DFT results

compound  space group  system  functional  result
NaZr2VF11  C2/m  chlorine dopant on a fluorine site (Cl(F)) (site 4 of 5), 1/22 substitution  r²SCAN  net spin moment of the cell 6 μB; largest spin moment on one atom 2.409 μB
Al4NAs3  C2  -  HSE06  density of states within about 0.4 eV of the Fermi level 0.081 states/eV per atom